Computed values

crystal  symmetry  case  functional  remark  result
monoclinic NdAu₅As₂  P2₁/m, #11  -  DFT-r2SCAN  4f moments left out  magnetization M 0.00 μB per atom
monoclinic NOCl₂  P2₁, #4  -  r2SCAN+D4  -  enthalpy of formation -0.07 eV/atom
LiBiO2  P4/nmm  -  r2SCAN+D4  -  volumetric mass density 7.46 g/cc; energy above the convex hull of competing phases 63 meV per atom
VMnP  Pnma  transition: Néel  PBE force theorem  -  paramagnetic Curie temperature θ_p (force theorem) 304 K; spin-wave bandwidth (magnetic force theorem) 249 meV; speed of spin waves within the force-theorem approach 35.6 km/s